amorphous In-Ga-Zn-O (In:Ga:Zn = 3:2:1), O atom (bonded to 1 In and 2 Zn; 2.55 Å from the defect) at interstitial H (charge -1; as a hydroxyl; nearest metals Ga at 2.5 Å, In at 2.6 Å, Zn at 2.6 Å, Zn at 3.0 Å and In at 3.1 Å) by DFT-r2SCAN (remark: not checked against measurements; a learned potential made the glass; it may ionize in a larger cell; metals trap two of the electrons, and in HSE06 such forms are almost never as stable as charge +1; includes a lasting rearrangement of the glass; without the cell's charged background, about 0.2 eV higher per unit of positive charge; with the core hole its sign may differ) -> initial-state O 1s binding-energy shift (relative to its element's mean in the defect-free film) -0.14 eV, initial-state O 1s binding-energy shift (relative to the same atom without the defect) 0.15 eV
non-crystalline In-Zn oxide of metal composition In:Zn = 1:5, O atom (bonded to 4 Zn; 3.44 Å from the defect) at an O vacancy (charge +2; the missing O was bonded to 1 In and 3 Zn; nearest metals Zn at 2.0 Å, Zn at 2.2 Å, Zn at 2.5 Å, In at 2.6 Å and In at 3.3 Å) by DFT-r2SCAN (remark: not checked against measurements; a learned potential made the glass; without the cell's charged background, about 0.2 eV higher per unit of positive charge; with the core hole its sign may differ) -> initial-state O 1s binding-energy shift (relative to its element's mean in the defect-free film) 0.88 eV, initial-state O 1s binding-energy shift (relative to the same atom without the defect) 0.70 eV
amorphous In-Ga-Zn-O (In:Ga:Zn = 2:1:2), O atom (bonded to 3 In and 1 Zn; 3.46 Å from the defect) at interstitial H (charge -1; as a hydroxyl; nearest metals Zn at 2.4 Å, Zn at 2.5 Å, In at 2.7 Å, In at 2.9 Å and In at 3.0 Å) by DFT-r2SCAN (remark: not checked against measurements; a learned potential made the glass; it may ionize in a larger cell; metals trap two of the electrons, and in HSE06 such forms are almost never as stable as charge +1; includes a lasting rearrangement of the glass; without the cell's charged background, about 0.2 eV higher per unit of positive charge; with the core hole its sign may differ) -> initial-state O 1s binding-energy shift (relative to its element's mean in the defect-free film) -0.20 eV, initial-state O 1s binding-energy shift (relative to the same atom without the defect) -0.05 eV
amorphous InGaZnO4 with a low mass density of 5.24 g cm⁻³, O atom (bonded to 4 In; 3.98 Å from the defect) at an O vacancy with one H 2.5 Å away (charge -1; as H on metal; the missing O was bonded to 2 In and 2 Zn; the metals nearest to the vacant site are In at 1.7 Å, Zn at 1.8 Å, In at 2.1 Å, Zn at 2.3 Å and Ga at 3.4 Å) by DFT-r2SCAN (remark: not checked against measurements; a learned potential made the glass; it may ionize in a larger cell; metals trap two of the electrons, and in HSE06 such forms are almost never as stable as charge +1; without the cell's charged background, about 0.2 eV higher per unit of positive charge; with the core hole its sign may differ) -> initial-state O 1s binding-energy shift (relative to its element's mean in the defect-free film) -0.44 eV, initial-state O 1s binding-energy shift (relative to the same atom without the defect) -0.14 eV
non-crystalline In-Zn oxide of metal composition In:Zn = 1:2, O atom (bonded to 3 In and 1 Zn; 3.90 Å from the defect) at interstitial H (charge +1; as a hydroxyl; nearest metals Zn at 2.4 Å, Zn at 2.4 Å, Zn at 2.5 Å, Zn at 2.6 Å and In at 2.8 Å) by DFT-r2SCAN (remark: not checked against measurements; a learned potential made the glass; without the cell's charged background, about 0.2 eV higher per unit of positive charge; with the core hole its sign may differ) -> initial-state O 1s binding-energy shift (relative to its element's mean in the defect-free film) 0.31 eV, initial-state O 1s binding-energy shift (relative to the same atom without the defect) 0.00 eV
amorphous In-Ga-Zn-O (In:Ga:Zn = 4:2:3), O atom (bonded to 1 Ga and 2 Zn; 2.78 Å from the defect) at an O vacancy holding one H (charge -1; as H on metal; the missing O was bonded to 2 In and 2 Zn; nearest metals In at 1.7 Å, In at 2.1 Å, Zn at 2.3 Å, Zn at 2.3 Å and In at 3.2 Å) by DFT-r2SCAN (remark: not checked against measurements; a learned potential made the glass; metals trap two of the electrons, and in HSE06 such forms are almost never as stable as charge +1; without the cell's charged background, about 0.2 eV higher per unit of positive charge; with the core hole its sign may differ) -> initial-state O 1s binding-energy shift (relative to its element's mean in the defect-free film) -0.54 eV, initial-state O 1s binding-energy shift (relative to the same atom without the defect) -0.15 eV
non-crystalline Ga-Zn oxide of metal composition Ga:Zn = 1:2, O atom (bonded to 2 Ga and 1 Zn; 3.99 Å from the defect) at an O vacancy holding two H (charge +2; as one H on metal and a hydroxyl; the missing O was bonded to 2 Ga and 1 Zn; nearest metals Ga at 1.9 Å, Ga at 1.9 Å, Ga at 2.9 Å, Zn at 3.0 Å and Zn at 3.3 Å) by DFT-r2SCAN (remark: not checked against measurements; a learned potential made the glass; without the cell's charged background, about 0.2 eV higher per unit of positive charge; with the core hole its sign may differ) -> initial-state O 1s binding-energy shift (relative to its element's mean in the defect-free film) -0.26 eV, initial-state O 1s binding-energy shift (relative to the same atom without the defect) -0.14 eV
non-crystalline In-Ga oxide of metal composition In:Ga = 1:5, O atom (bonded to 3 Ga; 2.92 Å from the defect) at an O vacancy (charge 0; the missing O was bonded to 1 In and 2 Ga; nearest metals In at 1.4 Å, Ga at 1.5 Å, Ga at 2.5 Å, In at 3.4 Å and Ga at 3.6 Å) by DFT-r2SCAN (remark: not checked against measurements; a learned potential made the glass; with the core hole its sign may differ) -> initial-state O 1s binding-energy shift (relative to its element's mean in the defect-free film) 0.16 eV, initial-state O 1s binding-energy shift (relative to the same atom without the defect) -0.01 eV
non-crystalline Ga-Zn oxide of metal composition Ga:Zn = 2:1, O atom (bonded to 2 Ga and 1 Zn; 2.93 Å from the defect) at interstitial H (charge +1; as a hydroxyl; nearest metals Ga at 2.3 Å, Zn at 2.6 Å, Zn at 2.6 Å, Ga at 3.1 Å and Zn at 3.1 Å) by DFT-r2SCAN (remark: not checked against measurements; a learned potential made the glass; without the cell's charged background, about 0.2 eV higher per unit of positive charge; with the core hole its sign may differ) -> initial-state O 1s binding-energy shift (relative to its element's mean in the defect-free film) -0.43 eV, initial-state O 1s binding-energy shift (relative to the same atom without the defect) -0.34 eV
non-crystalline In-Zn oxide of metal composition In:Zn = 5:1, O atom (bonded to 3 In and 1 Zn; 3.51 Å from the defect) at interstitial H (charge -1; as H on metal; nearest metals In at 1.9 Å, In at 2.0 Å, Zn at 2.7 Å, In at 2.9 Å and In at 3.5 Å) by DFT-r2SCAN (remark: not checked against measurements; a learned potential made the glass; usually not the lowest form at this charge; includes a lasting rearrangement of the glass; without the cell's charged background, about 0.2 eV higher per unit of positive charge; with the core hole its sign may differ) -> initial-state O 1s binding-energy shift (relative to its element's mean in the defect-free film) -0.02 eV, initial-state O 1s binding-energy shift (relative to the same atom without the defect) 0.04 eV
non-crystalline In-Ga oxide of metal composition In:Ga = 3:1, O atom (bonded to 2 In and 2 Ga; to 1 In and 2 Ga without the defect; 2.47 Å from the defect) at interstitial H (charge -1; as H on metal; nearest metals Ga at 1.7 Å, In at 2.0 Å, Ga at 2.6 Å, In at 3.6 Å and Ga at 3.7 Å) by DFT-r2SCAN (remark: not checked against measurements; a learned potential made the glass; usually not the lowest form at this charge; without the cell's charged background, about 0.2 eV higher per unit of positive charge; with the core hole its sign may differ) -> initial-state O 1s binding-energy shift (relative to its element's mean in the defect-free film) 0.19 eV, initial-state O 1s binding-energy shift (relative to the same atom without the defect) -0.24 eV
non-crystalline Ga-Zn oxide of metal composition Ga:Zn = 1:1, O atom (neighbours Zn at 1.98 Å (which has 4 O), Zn at 1.98 Å (4 O), Zn at 2.01 Å (4 O), Zn at 2.03 Å (4 O); 2.69 Å from the defect) at an O vacancy (charge +2; the missing O was bonded to 1 Ga and 2 Zn; nearest metals Zn at 1.9 Å, Ga at 2.4 Å, Zn at 2.4 Å, Ga at 2.7 Å and Zn at 2.8 Å) by DFT-r2SCAN (remark: not checked against measurements; a learned potential made the glass; without the cell's charged background, about 0.2 eV higher per unit of positive charge; with the core hole its sign may differ) -> initial-state O 1s binding-energy shift (relative to its element's mean in the defect-free film) 0.16 eV, initial-state O 1s binding-energy shift (relative to the same atom without the defect) 0.99 eV